Simulation summary

We ran r2SCAN on the point defect Ti_{Cr} (site 1 of 2) in chromium selenide (Cr3Se4) in P-1 (substitution level 1/12) and found that its electronic DOS in a window of about ±0.4 eV centered on the Fermi energy is 0.359 states/eV per atom, its spin polarization near EF is -10.98 %, its net μ_spin per cell is 2.187 μB and its maximum local spin moment is 3.366 μB.

When a neutral Ag vacancy in Ba2Mg3Ag in R-3m (24-atom cell) is calculated with LDA, the electronic DOS in a window of about ±0.4 eV centered on the Fermi energy is 0.895 states/eV per atom.

We ran LDA on the point defect Li_{Cu} in intermetallic TiNb3Co7Cu in R3m (substitution level 1/4) and found that its electronic DOS in a window of about ±0.4 eV centered on the Fermi energy is 1.389 states/eV per atom.

When niobium vanadium carbide (Nb4VC5) in C2/m is calculated with vdW-DF3-opt2, the electronic DOS in a window of about ±0.4 eV centered on the Fermi energy is 0.425 states/eV per atom.